Computed values

At the revPBE level, t-HfO$_2$ (ε$_{biax}$ = -2% in the (110) plane) shows a strain energy per atom of 11.65 meV per atom and an avg. in-plane stress (+ = tension) of -8.248 GPa.